crystal  symmetry  theory  result
Ca2CdI6  C2/m  DFT-LDA  volume 36 Å³/atom
In4PBiSb2  R3m  hybrid DFT (HSE06)  density of states within about 0.2 eV of the Fermi level 0.041 states/eV per atom